First-principles data

formation of the Hf(SH)3⁺/SH⁻ ion pair in electron collisions with free Hf(SH)4 molecules
functional: B2GP-PLYP-D3(BJ)//ωB97X-D3(BJ)
remark: not checked against measurements
thermochemical threshold energy at 0 K: 8.93 eV

gas-phase reaction SiBrI3 → SiBrI + I2
functional: r2SCAN+rVV10//PBE0-D3(BJ)
remark: not checked against measurements
reaction enthalpy at 298 K: 288.0 kJ/mol

Ca3Pd2 (R-3), r2SCAN structure
functional: HSE06
mean Fermi velocity: 5.56 ×10⁵ m/s

monoclinic zirconia (P21/c), V_O-V_Zr complex, charge -2, on the O site with 3 Zr at 2.05 to 2.16 Å, atom: Zr with 7 O at 1.94 to 2.36 Å, 3.9 Å from the defect
functional: HSE06 ΔSCF on r2SCAN geometries
remark: such values missed their lab check, which had only other elements
core-level Zr 3d binding-energy shift (relative to the perfect crystal): -0.74 eV

OH-terminated amorphous HfO2 (6.7 OH nm⁻²), reaction O-H* + MoCl5 → O-MoCl4* + HCl at a full inhibitor layer of 3-hexyne (bound by hexyne + H* → C6H11*; 2.5 per nm²), lateral cell area 1.19 nm², under 10 Pa of gas
functional: transition-state theory on optB88-vdW//r2SCAN+rVV10
remark: not checked against measurements; an unconfirmed saddle; one patch of a glass that a learned potential made; the adsorbed precursor is ionized, so this holds only at about one per cell; with estimated vibrations
log10 of the net rate per site in s⁻¹, ignoring competing reactions (250 °C): -0.3
log10 of the net rate per site in s⁻¹, ignoring competing reactions (400 °C): -0.4
log10 of the net rate per site in s⁻¹, ignoring competing reactions (550 °C): -0.5

the Σ3 (110)/(114)[1-10] asymmetric tilt grain boundary in L12 Al3Sc
functional: r2SCAN
remark: not checked against measurements; a lower structure may exist
grain boundary energy: 0.675 J/m²
excess volume per area: 0.31 Å

amorphous In-Zn oxide (In:Zn = 1:2), Zn atom (bonded to 4 O; 2.96 Å from the defect) at an O vacancy holding two H (charge +2; as one H on metal and a hydroxyl; the missing O was bonded to 2 In and 2 Zn; nearest metals Zn at 1.9 Å, In at 2.0 Å, In at 2.3 Å, Zn at 3.0 Å and Zn at 3.5 Å)
functional: r2SCAN
remark: not checked against measurements; a learned potential made the glass; without the cell's charged background, about 0.2 eV higher per unit of positive charge; with the core hole its sign may differ
initial-state Zn 1s binding-energy shift (relative to its element's mean in the defect-free film): 0.05 eV
initial-state Zn 1s binding-energy shift (relative to the same atom without the defect): -0.12 eV

the reaction SiHN(C(CH3)(NCH3))(CH3)* → Me-amd* + SiH* on Ru(0001), Me-amd: N,N'-dimethylacetamidinate
functional: rev-vdW-DF2
remark: this method missed its lab check
activation barrier from the adsorbed reactant: 0.33 eV

gas-phase negative ion formation via e⁻ + InI3 → InI2 + I⁻
functional: B2GP-PLYP-D3(BJ)//ωB97X-D3(BJ)
remark: not checked against measurements
thermochemical threshold energy at 0 K: -0.35 eV

amorphous In-Ga-Zn oxide (In:Ga:Zn = 5:1:6), O atom (bonded to 2 In and 2 Zn; 3.15 Å from the defect) at interstitial H (charge -1; as H on metal; nearest metals Zn at 1.9 Å, In at 2.0 Å, In at 2.2 Å, Zn at 3.2 Å and Ga at 3.3 Å)
functional: r2SCAN
remark: such values missed their lab check; a learned potential made the glass; usually not the lowest form at this charge
quadrupole coupling C_Q of ¹⁷O: -2.12 MHz
field-gradient asymmetry η: 0.63

chlorine substituting for oxygen in amorphous indium gallium zinc oxide (In:Ga:Zn = 10:1:1)
functional: r2SCAN
remark: a learned potential made the glass; not checked against measurements; the sites that gave a value needn't be typical
standard deviation over sites of the reaction energy of filling the O vacancy (from ½Cl2, charge 0 when empty and +1 when filled, Fermi level at the conduction band minimum): 0.66 eV
standard deviation over sites of the reaction energy of filling the O vacancy (from ½Cl2, charge +2 when empty and +1 when filled, Fermi level at the conduction band minimum): 0.34 eV

OsHfP (P-62m), geometry optimized at the r²SCAN level
functional: LAK + Boltzmann transport with a constant relaxation time
remark: the same calculation in r2SCAN missed its lab check on Hall coefficients for a constant mean free path; a component's sign depends on the scattering that is assumed; so anisotropic that a polycrystal's value can lie far from the mean
ordinary weak-field Hall coefficient at 295 K (negative if electron-like) (field along a): -0.317 ×10⁻¹⁰ m³/C
ordinary weak-field Hall coefficient at 295 K (negative if electron-like) (field along c): 15.0 ×10⁻¹⁰ m³/C
ordinary weak-field Hall coefficient at 295 K (negative if electron-like) (averaged over directions): 4.80 ×10⁻¹⁰ m³/C